lithium niobate in P4mm by revPBE (remark: doubtful: it relaxed to a cell whose proportions differ from the given one's by over 8%) => theoretical band gap 2.15 eV; vs experiment: LiNbO3 (R3c): optical gap = 3.78 eV
CsRbMg2Cl6 in P-6m2 by LDA => theoretical band gap 4.88 eV